{"formula": "ordered W0.5Mo0.5Se2", "case": "two-dimensional (2D) nanosheet", "xc": "PBE0@PBE", "theoretical band gap [eV]": 2.65}
{"formula": "ordered Sn0.5Si1.5GeC", "sg": "Cmm2", "case": "2.5 GPa", "xc": "GFN1-xTB (tight binding)", "theoretical band gap [eV]": 0.00}
{"formula": "HfSiO4", "sg": "Cmmm", "lab value": "HfSiO4 (amorphous): band gap 6.0 eV", "xc": "PBEsol0", "theoretical band gap [eV]": 4.15}
{"formula": "iron cobalt arsenide FeCoAs2", "sg": "Pmn21", "case": "+2.4% isotropic strain within the (001) plane", "xc": "GGA-PBEsol", "theoretical band gap [eV]": 0.00}
{"formula": "zinc-blende CdS", "case": "+2% [111] uniaxial strain", "lab value": "unstrained CdS (sphalerite, F-43m): band gap 2.42 eV (298 K)", "xc": "HSE06 hybrid DFT", "theoretical band gap [eV]": 1.69}
{"formula": "LaMn2SbBi", "sg": "P3m1", "xc": "RPBE", "theoretical band gap [eV]": 0.00}
{"formula": "indium aluminum nitride In5AlN6", "sg": "P3m1", "case": "-0.75% isotropic strain within the (0001) plane", "xc": "PBEsol+D3", "remark": "doubtful: so small a gap may close between the k-points", "theoretical band gap [eV]": 0.07}
{"formula": "strontium silver gallium oxide Sr2AgGaO4", "sg": "P4/mmm", "xc": "AM05", "theoretical band gap [eV]": 1.46}
{"formula": "hafnium titanium niobium silicide HfTi2NbSi4", "sg": "Pmmm", "case": "+2.4% isotropic strain within the (001) plane", "xc": "r2SCAN meta-GGA", "theoretical band gap [eV]": 0.00}
{"formula": "ordered Cd0.5Hg0.5S", "sg": "P3m1", "xc": "GGA-PBE", "theoretical band gap [eV]": 0.26}
{"formula": "hafnium zirconium nitride HfZr2N3", "sg": "Cm", "case": "+1.2% [001] uniaxial strain", "xc": "GGA-PBEsol", "theoretical band gap [eV]": 0.00}
{"formula": "ordered GeSe0.2Te0.8", "sg": "R3m", "xc": "GGA-PBE", "theoretical band gap [eV]": 0.26}